Computed values

| formula | space group | theory | remark | result | measured |
|---|---|---|---|---|---|
| KRb3SeS4 | R3m | MACE-MPA-0 (machine-learned potential) | - | isotropic shear modulus μ (Hill approximation) 5.95 GPa; polycrystalline Young's modulus (Hill) 15.49 GPa; Γ-point frequency of the computational cell's topmost phonon branch 297.9 cm-1; Poisson's ratio νH in the Hill approximation 0.302; longitudinal wave speed cL in a polycrystal 2.820 km/s; vt (polycrystal) 1.501 km/s | - |
| InGa3SbP3 | R3m | PBEsol+D3(BJ)-ATM | - | isotropic shear modulus μ (Hill approximation) 39.16 GPa; polycrystalline Young's modulus (Hill) 99.87 GPa; Γ-point frequency of the computational cell's topmost phonon branch 340.3 cm-1; mixing energy relative to In4SbP3 and Ga4SbP3 in the P-43m structure 16.97 meV per atom; Poisson's ratio νH in the Hill approximation 0.275; Vickers hardness (empirical model) 5.912 GPa | - |
| ZrGeSi4N8 | C2/m | PET-OMAD-S (machine-learned potential) | - | isotropic shear modulus μ (Hill approximation) 174.6 GPa; polycrystalline Young's modulus (Hill) 426.7 GPa; Γ-point frequency of the computational cell's topmost phonon branch 910.7 cm-1 | - |
| AlIn2GaO6 | R3 | SevenNet-l3i5 (machine-learned potential) | - | isotropic shear modulus μ (Hill approximation) 77.76 GPa; polycrystalline Young's modulus (Hill) 201.1 GPa; elastic stiffness coefficient c11 317.3 GPa; elastic stiffness coefficient c12 143.7 GPa; elastic stiffness coefficient c13 86.19 GPa; elastic stiffness coefficient c33 228.5 GPa | - |
| CdHgTe2 | P-4m2 | PBE+D3 | doubtful | isotropic shear modulus μ (Hill approximation) 9.14 GPa; polycrystalline Young's modulus (Hill) 25.45 GPa; Poisson's ratio νH in the Hill approximation 0.392; longitudinal wave speed cL in a polycrystal 2.780 km/s; vt (polycrystal) 1.173 km/s; ΘD (elastic) 120.2 K | - |
| Cd4Se2STe | Amm2 | Stillinger-Weber (force field) | - | isotropic shear modulus μ (Hill approximation) 29.08 GPa; polycrystalline Young's modulus (Hill) 73.50 GPa; Γ-point frequency of the computational cell's topmost phonon branch 339.4 cm-1; mixing energy relative to Cd4S3Te and Cd4Se3Te in the Amm2 structure 4.537 meV per atom; Poisson's ratio νH in the Hill approximation 0.264; longitudinal wave speed cL in a polycrystal 4.021 km/s | - |
| InGa3N4 | P-43m | GFN1-xTB (tight binding) | - | isotropic shear modulus μ (Hill approximation) 45.05 GPa; polycrystalline Young's modulus (Hill) 116.4 GPa; mixing energy relative to InN and GaN in the F-43m structure -50.88 meV per atom; Poisson's ratio νH in the Hill approximation 0.292; Vickers hardness (empirical model) 6.803 GPa; longitudinal wave speed cL in a polycrystal 5.184 km/s | - |
| cubic BaSnO3 | Pm-3m | rigid-ion Morse (force field) | - | isotropic shear modulus μ (Hill approximation) 92.23 GPa; polycrystalline Young's modulus (Hill) 230.7 GPa; elastic stiffness coefficient c11 267.3 GPa; elastic stiffness coefficient c12 97.52 GPa; elastic stiffness coefficient c44 97.49 GPa; Poisson's ratio νH in the Hill approximation 0.251 | shear modulus 99.9 GPa (cubic, ceramic, 298 K, about 95% dense), Young's modulus 244 GPa (cubic, ceramic, 298 K, about 95% dense), Poisson's ratio 0.22 (cubic, ceramic) |
| GaAlAsSb | P3m1 | MACE-MPA-0 (machine-learned potential) | - | isotropic shear modulus μ (Hill approximation) 26.96 GPa; polycrystalline Young's modulus (Hill) 69.69 GPa; elastic stiffness coefficient c11 90.55 GPa; elastic stiffness coefficient c12 39.77 GPa; elastic stiffness coefficient c13 31.67 GPa; elastic stiffness coefficient c33 118.1 GPa | - |
| SnSiGe2O8 | Immm | rigid-ion Morse (force field) | - | isotropic shear modulus μ (Hill approximation) 140.1 GPa; polycrystalline Young's modulus (Hill) 355.9 GPa; Γ-point frequency of the computational cell's topmost phonon branch 1001 cm-1; mixing energy relative to SnGeO4 and SiGeO4 in the Cmmm structure 37.56 meV per atom | - |
| Ta5NbC6 | P2/m | PET-OMat-S (machine-learned potential) | - | isotropic shear modulus μ (Hill approximation) 174.8 GPa; polycrystalline Young's modulus (Hill) 441.9 GPa | - |
| LaSnPb2 | P4/mmm | PBE | - | isotropic shear modulus μ (Hill approximation) 22.48 GPa; polycrystalline Young's modulus (Hill) 58.58 GPa; Γ-point frequency of the computational cell's topmost phonon branch 119.3 cm-1; mixing energy relative to LaPb3 and LaSn3 in the Pm-3m structure 5.826 meV per atom; Poisson's ratio νH in the Hill approximation 0.303; longitudinal wave speed cL in a polycrystal 2.919 km/s | - |
| Mg2CdZn3O6 | R3 | r2SCAN | - | isotropic shear modulus μ (Hill approximation) 39.31 GPa; polycrystalline Young's modulus (Hill) 107.2 GPa; Γ-point frequency of the computational cell's topmost phonon branch 593.2 cm-1; Poisson's ratio νH in the Hill approximation 0.363; longitudinal wave speed cL in a polycrystal 6.030 km/s; vt (polycrystal) 2.793 km/s | - |
| FeCu3 | P4/mmm | EAM (force field) | - | isotropic shear modulus μ (Hill approximation) 40.87 GPa; polycrystalline Young's modulus (Hill) 111.2 GPa; elastic stiffness coefficient c11 223.0 GPa; elastic stiffness coefficient c12 62.81 GPa; elastic stiffness coefficient c13 119.1 GPa; elastic stiffness coefficient c33 149.0 GPa | - |
| Sc8InGaAl2N12 | P-1 | MACE-MPA-0+D3(BJ) (machine-learned potential) | - | isotropic shear modulus μ (Hill approximation) 140.0 GPa; polycrystalline Young's modulus (Hill) 346.1 GPa; Γ-point frequency of the computational cell's topmost phonon branch 686.1 cm-1; mixing energy relative to Sc4InAlN6 and Sc4GaAlN6 in the C2/m structure 3.508 meV per atom; Poisson's ratio νH in the Hill approximation 0.236; longitudinal wave speed cL in a polycrystal 9.037 km/s | - |
| In3GaAs2Sb2 | Cm | PET-MAD-S 1.6 (machine-learned potential) | - | isotropic shear modulus μ (Hill approximation) 24.57 GPa; polycrystalline Young's modulus (Hill) 63.30 GPa; Poisson's ratio νH in the Hill approximation 0.288; Vickers hardness (empirical model) 3.709 GPa; longitudinal wave speed cL in a polycrystal 3.849 km/s; vt (polycrystal) 2.099 km/s | - |
| ScSn2SbSe5 | P3m1 | rVV10 | - | isotropic shear modulus μ (Hill approximation) 22.87 GPa; polycrystalline Young's modulus (Hill) 58.34 GPa; elastic stiffness coefficient c11 80.65 GPa; elastic stiffness coefficient c12 27.64 GPa; elastic stiffness coefficient c13 27.94 GPa; elastic stiffness coefficient c33 63.80 GPa | - |
| Cd2Zn3S3Se2 | R3m | Stillinger-Weber (force field) | - | isotropic shear modulus μ (Hill approximation) 36.64 GPa; polycrystalline Young's modulus (Hill) 94.19 GPa; elastic stiffness coefficient c11 122.1 GPa; elastic stiffness coefficient c12 46.77 GPa; elastic stiffness coefficient c13 46.68 GPa; elastic stiffness coefficient c33 134.7 GPa | - |
| rock-salt SnSe | Fm-3m | PET-MAD-S 1.6 (machine-learned potential) | - | isotropic shear modulus μ (Hill approximation) 25.96 GPa; polycrystalline Young's modulus (Hill) 66.48 GPa; elastic stiffness coefficient c11 118.1 GPa; elastic stiffness coefficient c12 16.60 GPa; elastic stiffness coefficient c44 16.00 GPa; Poisson's ratio νH in the Hill approximation 0.280 | SnSe (α, Pnma): shear modulus 16 GPa, Young's modulus 39 GPa, Poisson's ratio 0.22 |
| In2AlN2P | Cm | SevenNet-0+D3(BJ) (machine-learned potential) | - | isotropic shear modulus μ (Hill approximation) 28.20 GPa; polycrystalline Young's modulus (Hill) 76.99 GPa; Poisson's ratio νH in the Hill approximation 0.365; Vickers hardness (empirical model) 4.258 GPa; longitudinal wave speed cL in a polycrystal 5.072 km/s; vt (polycrystal) 2.338 km/s | - |
| GeCSi10 | Cm | PET-OMat-S (machine-learned potential) | - | isotropic shear modulus μ (Hill approximation) 60.24 GPa; polycrystalline Young's modulus (Hill) 147.9 GPa; Γ-point frequency of the computational cell's topmost phonon branch 684.4 cm-1; mixing energy relative to GeSi5 and CSi5 in the C2/m structure -3.341 meV per atom | - |
| Zr2TiN3 | Immm | PET-OMAD-S (machine-learned potential) | - | isotropic shear modulus μ (Hill approximation) 131.6 GPa; polycrystalline Young's modulus (Hill) 334.1 GPa; Γ-point frequency of the computational cell's topmost phonon branch 569.6 cm-1; mixing energy relative to ZrN and TiN in the Fm-3m structure 50.69 meV per atom; Poisson's ratio νH in the Hill approximation 0.269; longitudinal wave speed cL in a polycrystal 7.807 km/s | - |
| CdMg2ZnSe2Te2 | Cmm2 | PET-OMAD-S+D3(BJ) (machine-learned potential) | - | isotropic shear modulus μ (Hill approximation) 14.53 GPa; polycrystalline Young's modulus (Hill) 39.60 GPa; Γ-point frequency of the computational cell's topmost phonon branch 290.8 cm-1; mixing energy relative to CdZn3Se2Te2 and CdMg3Se2Te2 in the Cmm2 structure 6.108 meV per atom; Poisson's ratio νH in the Hill approximation 0.363; longitudinal wave speed cL in a polycrystal 3.757 km/s | - |
| LaYNb2O8 | C2 | MACE-MPA-0 (machine-learned potential) | - | isotropic shear modulus μ (Hill approximation) 47.63 GPa; polycrystalline Young's modulus (Hill) 126.2 GPa | - |